Calculated properties

According to rev-vdW-DF2, NO on (CH$_{3}$)$_{3}$CN-precovered Mo(110) (2.9 (CH$_{3}$)$_{3}$CN/nm²) (simulation cell of 1.75 nm² in the surface plane) has a shortest N–Mo bond length between adsorbate and surface of 1.99 Å, a shortest O–Mo bond length between adsorbate and surface of 2.08 Å and a d(N–O) in the adsorbate of 1.47 Å.